Calculated properties

Task: estimate the r²SCAN result for RuTh3 (Pnma).
Answer: volume 28.4 Å^3/atom

Q: What does r²SCAN give for NaPSn (R3m)?
A: The static k value is 13.2.